## Cu2ZrAs2 (P-3m1)
r2SCAN meta-GGA results
density: 7.140 g/cm^3
avg. NN distance rNN: 2.465 Å
cell parameter a: 3.946 Å
unit cell dimension c: 6.350 Å
⟨dNN⟩ (Zr site, 6-fold coordination): 2.772 Å